orthorhombic Ba₃O₉Ti₂Zr (Cmmm), +1.5% uniaxial deformation along [100] by rigid-ion Morse (force field) → energy relative to the unstrained structure 2.378 meV/atom, stress along the uniaxial loading direction (positive for tension) 3.738 GPa
tetragonal lead(II) titanate by PBE+U → bulk modulus B0 60 GPa; vs experiment: bulk modulus = 81.56 GPa